Computed values

formula, symmetry, case, functional, density of states within about 0.4 eV of the Fermi level [states/eV per atom], spin polarisation near the Fermi level [%], largest spin moment on one atom [μB]
Al2AgCo, "P4/mmm, No. 123", under -3% of biaxial strain in the (001) plane (on the ordered crystal's own axes), SCAN, 0.290, 27.78, 0.571